First-principles data

| crystal | space group | case | method | remark | result |
|---|---|---|---|---|---|
| reaction Al(N(CH3)2)3* → Al(N(CH3)2)2* + N(CH3)2* on Al/Sc-terminated Al3Sc(111) precovered with 15.3 Al per nm² | - | 2.03 nm² cell | optB88-vdW//rev-vdW-DF2 | the same calculation in rev-vdW-DF2 missed its lab check on clean surfaces' barriers; the surface itself rearranges; the layer rearranges into a higher form than its reference, and a lower one may exist | reaction barrier measured from the adsorbed reactant 0.88 eV; E_a,app (from the gas-phase reactant) -1.93 eV; ΔE_TS relative to the clean surface (gas-phase reference for both) -0.34 eV |
| zinc-blende AsB | - | N_i center, in the lowest form on its migration path | PBEsol | not checked against measurements | minimum eigenvalue of the elastic dipole tensor P(q = +1), electron chemical potential at the VBM (positive for a defect that expands the host) 2.7 eV; intermediate principal double-force moment of the defect (elastic dipole, positive = expansive), charge +1, Fermi level at the top of the valence band 8.3 eV; largest eigenvalue of the defect force-dipole tensor at charge +1, with the Fermi level at the valence band edge (positive when the defect expands the lattice) 22.4 eV |
| BN | F-43m | Be_B–v_N center, in its lowest form at each charge | r2SCAN | not checked against measurements | relaxation volume ΔV_rel of the +1 charge state, Fermi energy at the valence band edge 3.4 Å³; relaxation volume at charge +1, Fermi level at the bottom of the conduction band 4.0 Å³; gradient of formation energy against tensile biaxial strain, (001) plane, charge +1, p-type limit (E_F at VBM) -132 meV/%; minimum ∂E_form/∂ε over orientations, uniaxial tension along [110] with lateral relaxation, charge state +1, Fermi level at E_v -94 meV/%; upper limit over orientations of the formation energy vs. tensile strain slope, uniaxial stress along [110], charge +1, Fermi energy at the valence band edge -38 meV/% |
| GaN | P6_3mc | Ga primary knock-on atom (PKA), wurtzite structure, bonded to 4 N, 192-atom cell at 0 K, kicked about 3° off [0001], 3° from pointing at a bonded neighbour, on a line that passes 0.1 Å from the N atom 1.9 Å ahead, one trajectory after a recoil of 42.8 eV | r2SCAN | not checked against measurements | maximum potential energy along the trajectory relative to the perfect crystal 33.27 eV |
| Ca/Sn co-doped zinc-blende AlN (16.7% Ca and 16.7% Sn, as fractions of cation sites) | - | stress-free, one quasi-random Al32Ca8Sn8N48 cell | LDA | not checked against measurements | unit-cell parameter a 4.564 Å |
| monoclinic Ga2O3 | - | Ca_Ga–Si_Ga center, charge +1, spin 1/2, on the Ga site with 4 O at a mean 1.84 Å and the Ga site with 6 O at a mean 2.00 Å, about C1 symmetry, nucleus: Ga with 4 O at 1.81 to 1.91 Å, 1.91 Å from the atom with the most spin | r²SCAN on HSE06 geometries | the isotropic part lacks core polarization; in a test radical the isotropic part was over 25% off the all-electron value | ⁶⁹Ga isotropic hyperfine coupling -75.3 MHz; b(⁶⁹Ga) (axial hf term, A∥ = a + 2b) 1.37 MHz |
| Si dangling bond (backed by three O) with added OH near the interface of SiO2 on Si0.75Ge0.25(001) strained to Si | - | 3.6 Å into the amorphous SiO2 from interface 2 | HSE06 | one site in one model | net spin polarization N↑ − N↓ in charge state 0 0.00 Bohr magnetons |
| the reaction MoH2Cp2* → MoH2(cyclo[CCHCHCHCH])(Cp)* + H* on Mo(321) precovered with 10.8 H per nm² | - | 1.67 nm² cell | rev-vdW-DF2 | - | C-H bond length in the transition state (breaking bond) 1.60 Å; imaginary frequency of the transition state (magnitude, rigid slab) 732 1/cm; q_Bader(ads) at the TS -1.75 e; ZPE difference between transition state and initial state -0.20 eV |
| hydroxylated α-Al2O3(0001), with 15.3 bridging OH per nm² | - | reaction (O)2AlMe* + H2O → (O)2Al(OH)* + CH4 (co-reactant's ligand exchange; following O-H* + AlMe3 → O-AlMe2* + CH4 and then O-H* + O-AlMe2* → (O)2AlMe* + CH4; the grafted Al is bonded to two O and one OH of the surface), 1.37 nm² cell | transition-state theory on RPBE//r²SCAN+rVV10 | r2SCAN+rVV10 missed its lab check on barriers | log10 of the rate coefficient in s⁻¹ for crossing the barrier out of the adsorbed state at 300 °C 2.3 |
| beta-N4Si3 | - | Ge_Si–H_i center, net spin 0 μB at charge +1 and 1 μB at charge 0 | HSE06 | it has rearranged away from the named sites; one charge is never the lowest (negative U); such energies were too low in their lab check | vertical defect-to-conduction-band transition energy, initial charge 0 5.29 eV; vertical emission energy for radiative hole capture at charge state 0 0.48 eV |
| bare rutile TiO2(110) | - | ordered monolayer of the carboxylic acid C7H6O2 (R-COOH → RCOO* + H*, R = phenyl, H* on a surface anion), 2.61 molecules per nm², 1 per cell | BEEF-vdW on rev-vdW-DF2 geometries | not checked against measurements; sensitive to the slab's thickness | monolayer formation energy per molecule from the uncoated substrate and the vapor (negative values favorable) -1.45 eV |
| In-Ga-Zn oxide (amorphous, 1:3:2 metal atomic ratio) | - | nearest metal to an H on metal at interstitial H (charge -1) | LAK on r²SCAN geometries | such values missed their lab check; a learned potential made the glass; some sites aren't minima in HSE06; some sites include a lasting rearrangement of the glass; most sites probably have a lower form | magnitude of the ⁶⁷Zn quadrupole coupling constant C_Q, averaged over 14 sites where the metal is Zn 22.7 MHz; lowest absolute value of C_Q(⁶⁷Zn) across 14 Zn-occupied sites 6.3 MHz; maximum magnitude of the ⁶⁷Zn quadrupolar coupling constant C_Q over 14 sites where that atom is Zn 36.7 MHz; variability (1 SD) in the magnitude of the ⁶⁷Zn QCC (C_Q) across 14 Zn-occupied sites 8.9 MHz; average absolute quadrupolar coupling constant C_Q of Zn-67, 11 sites bonded to 3 O and 1 H 23.1 MHz; average absolute quadrupolar coupling constant C_Q of Zn-67, 3 sites bonded to 4 O and 1 H 21.1 MHz |
| B2Ti | P6/mmm | Cd_B center, rich limits set by the pure elements or spontaneous vacancies, ignoring other compounds | PBEsol on r²SCAN geometries | not checked against measurements; may not be converged with the cell's size | heat of solution of bulk cadmium at the Ti-rich limit 6.48 eV; heat of solution of bulk cadmium at the B-rich limit 8.18 eV |
| AlN | - | N_i center, net spin 1 μB at charge +2 and 2 μB at charge +1 | HISS | such values missed their lab check | vertical photoluminescence energy for electron capture at charge +2 3.96 eV; optical ionization energy (vertical) for hole detrapping from charge +2 2.66 eV |
| In-Ga-Zn oxide (amorphous, 1:4:1 metal atomic ratio) | - | Ga atom (bonded to 5 O at 1.86 to 2.02 Å), defect-free, quenched sample 7 | HSE06 on r²SCAN geometries | such values missed their lab check; a learned potential made the glass | ⁷¹Ga quadrupolar coupling constant C_Q 11.4 MHz |
| P on Si's site with added H near the interface of nitrided SiO2 on the polar faces of 4H-SiC | - | 5.8 Å into the 4H-SiC from interface 1, the Si face, (0001), of 4H-SiC against nitrided SiO2 | r2SCAN | one site in one model; not checked against measurements | E_b (positive = bound) vs. H_i at 4.9 Å depth in 4H-SiC, E_F = (E_V + E_C)/2 of 4H-SiC 0.29 eV; energy to release H into an interstitial site 4.9 Å into 4H-SiC, Fermi level at the 4H-SiC conduction-band minimum 0.46 eV |
| reaction Al(Me-amd)(C2H5)2* → Al(Me-amd)(C2H5)* + C2H5* on Al-terminated NiAl(100) | - | Me-amd: N,N'-dimethylacetamidinate | harmonic transition-state theory on rev-vdW-DF2 | this method missed its lab check on barriers; a bond is so stretched that an adsorbate may be little more than its pieces | decadic logarithm of the forward rate coefficient in s⁻¹ at 200 °C 7.5; decadic logarithm of the forward rate coefficient in s⁻¹ at 300 °C 8.5; decadic logarithm of the forward rate coefficient in s⁻¹ at 400 °C 9.1 |
| In-Ga-Zn oxide (amorphous, 4:1:1 metal atomic ratio) | - | O atom (bonded to 1 In and 2 Zn; 2.87 Å from the defect) at an O vacancy holding two H (charge 0; as two H on metals; the missing O was bonded to 3 In and 1 Zn; nearest metals In at 2.2 Å, Zn at 2.2 Å, In at 2.3 Å, In at 2.5 Å and Ga at 3.2 Å) | r2SCAN | not checked against measurements; a learned potential made the glass; with the core hole its sign may differ | O 1s binding energy shift without final-state effects, relative to the O average in the defect-free film -0.86 eV; initial-state contribution to the O 1s binding energy shift, referenced to the same atom with no defect present -0.12 eV |
| gaseous OsBr3 | - | name: osmium tribromide | G0W0@ωB97X-D3(BJ)//ωB97X-D3(BJ) | not checked against measurements | vertical ionization energy from occupied level 13 (counted from the HOMO, degenerate levels as one) 12.7 eV; vertical ionization energy from occupied level 14 (counted from the HOMO, degenerate levels as one) 12.8 eV; vertical ionization energy from occupied level 15 (counted from the HOMO, degenerate levels as one) 13.4 eV; vertical ionization energy from occupied level 16 (counted from the HOMO, degenerate levels as one) 13.9 eV; vertical ionization energy from occupied level 17 (counted from the HOMO, degenerate levels as one) 13.9 eV; vertical ionization energy from occupied level 18 (counted from the HOMO, degenerate levels as one) 14.0 eV |
| HfO2 | Pca2_1 | Al_Hf center, net spin 1 μB at charge 0 and 0 μB at charge -1 | HSE06 | the same atoms are lower as another defect; such values missed their lab check | effective vibrational quantum ħΩ at charge 0 along the generalized coordinate Q between charge states 0 and -1 27 meV; E_rel (q = -1, from the q = 0 geometry) 1.50 eV; electron–phonon coupling strength (Huang–Rhys factor) in charge state -1, from the geometry of charge state 0 42; effective vibrational quantum ħΩ at charge -1 along the generalized coordinate Q between charge states 0 and -1 31 meV; emission linewidth at 0 K for electron capture by the 0 charge state 0.57 eV |
| SiH3Cl* scission to SiH3* + Cl* on Si-terminated NbSi2 (10-12) precovered by 9.1 Cl nm⁻² | - | 1.53 nm² cell | harmonic transition-state theory on r²SCAN+rVV10//rev-vdW-DF2 | the same calculation in rev-vdW-DF2 missed its lab check on clean surfaces' barriers; the surface itself rearranges; the layer rearranges into a lower form than its reference; an adsorbed state may be short-lived; the layer has a lower arrangement that the search missed; the barrier may be too high, as the path starts above the reactants' lowest state; counts from the reactant's rearranged layer; the top may be too high, as its layer is in a higher form than the reactant's; the search may have missed a lower arrangement of the layer; may include a further rebuilding of the surface | decadic logarithm of the forward rate coefficient in s⁻¹ at 200 °C -20.1; decadic logarithm of the forward rate coefficient in s⁻¹ at 300 °C -14.7; decadic logarithm of the forward rate coefficient in s⁻¹ at 400 °C -11.0 |
| In-Zn-O in the amorphous phase (In:Zn at. ratio 5:1) | - | O atom (bonded to 3 In; 3.05 Å from the defect) at interstitial H (charge -1; as H on metal; nearest metals In at 1.8 Å, In at 2.3 Å, In at 2.4 Å, In at 3.6 Å and In at 3.7 Å) | LAK on r²SCAN geometries | such values missed their lab check; a learned potential made the glass; usually not the lowest form at this charge; includes a lasting rearrangement of the glass | ¹⁷O C_Q 4.58 MHz |
| Si dangling bond back-bonded to three Si atoms near the HfO2/Si(001) interface | - | 0.6 Å into the Si from interface 1, the upper (001) face of Si against HfO2, total charge 0, reaction: Si• + NH3 → Si-NH2 + H | r²SCAN+rVV10 | one path at one site in one model; the bonds that change differ from those named; the released atom ends up bonded, not free; the products have a lower arrangement; not checked against measurements | energy of the final state with respect to the neutral dangling bond plus free NH3 0.30 eV |
| ScF3(100), fivefold site | - | reaction Sc* + PEt3(g) → Sc(PEt3)* at a top Sc atom (originally bonded to 5 F), 1.62 nm² cell | RPBE//r²SCAN+rVV10 | not checked against measurements; includes a rearrangement of the surface | reaction energy for uptake of the ligand -0.42 eV |
| RP Ca5Sn4O13 | - | stress-free, space group Cmc21, the ideal Ruddlesden-Popper cell's axes a ≤ b | r²SCAN+rVV10 | not checked against measurements | average cation–anion–cation bond angle between linked octahedra 146.4 degrees; max. cell-angle deviation from 90° 1.8 degrees |
| rutile GeO2 | P42/mnm | As on Ge's site next to a vacancy of Ge, charge -2, spin 1/2, about C1 symmetry, nucleus: O with 2 Ge at 1.77 Å, 2.78 Å from the atom with the most spin | r²SCAN on HSE06 geometries | - | spin-up minus spin-down electron count in the atom's Voronoi cell 0.030 electrons |
| HfO4Zr | Pc | Mg_Hf–Si_Hf center, an ordered alloy, in its lowest form at each charge | r2SCAN | not checked against measurements | minimum eigenvalue of the elastic dipole tensor P(q = -2), electron chemical potential at the VBM (positive for a defect that expands the host) 5.0 eV; intermediate principal double-force moment of the defect (elastic dipole, positive = expansive), charge -2, Fermi level at the top of the valence band 8.4 eV; largest eigenvalue of the defect force-dipole tensor at charge -2, with the Fermi level at the valence band edge (positive when the defect expands the lattice) 16.9 eV |
| hydroxylated w-ZnO(0001) with 5.6 bridging OH nm⁻² | - | reaction O-ZnCl* + H2O → O-Zn(OH)* + HCl (co-reactant's ligand exchange; following O-H* + ZnCl2 → O-ZnCl* + HCl; the grafted Zn is bonded to one O and one OH of the surface), 1.08 nm² cell | r²SCAN+rVV10 | other bonds change too; the polar slab has an unscreened field; the reference surface relaxed to a lower form; the saddle covers only part of the step; the surface rearranged as it relaxed | zero-point correction to the barrier height measured from the adsorbed reactants -0.01 eV; zero-point vibrational energy (ZPVE) correction to the transition state energy with respect to the isolated reactants 0.08 eV |
| SiH2FN(CH3)2 + HF → SiHF2N(CH3)2 + H2 (gas-phase protonolysis) | - | - | ωB97X-D3(BJ) | - | bond length r(Si–H) (reactant 1, reacting bond) 1.48 Å; MBO of the reacting Si–H bond in reactant 1 0.95; Hirshfeld partial charge on the Si atom of the first reactant 0.43 e; separation between the H and F atoms of the second reactant's reacting bond 0.93 Å; H–F Mayer bond order in the second reactant (reacting bond) 0.97 |
| In-Zn-O in the amorphous phase (In:Zn at. ratio 1:5) | - | O atom (bonded to 2 In and 2 Zn; 2.97 Å from the defect) at an O vacancy holding two H (charge +2; as one H on metal and a hydroxyl; the missing O was bonded to 4 Zn; nearest metals Zn at 1.7 Å, Zn at 2.0 Å, Zn at 2.2 Å, Zn at 2.6 Å and In at 3.1 Å) | r2SCAN | such values missed their lab check; a learned potential made the glass; includes a lasting rearrangement of the glass | ¹⁷O C_Q 2.39 MHz; quadrupole asymmetry parameter η 0.64 |
| gas-phase adduct of Ti(OH)3Br with H2O preceding protonolysis to Ti(OH)4 and HBr | - | singlet | PBE0-D3(BJ)//ωB97X-D3(BJ) | not checked against measurements | relative enthalpy at 298 K (vs. separated reactants) -35.2 kJ mol⁻¹ |
| monoclinic O2Zr | P2_1/c | Hf_Zr–Mg_Zr center, charge 0, atom: Mg with 7 O at 2.03 to 2.35 Å, part of the defect | PBEsol ΔSCF on r²SCAN geometries | such values missed their lab check, which had only other elements; the frozen core may make Mg's shifts 10 to 20% too large | Mg 2p core-level binding energy shift relative to substitutional Mg on the Zr site in charge state -2 0.42 eV |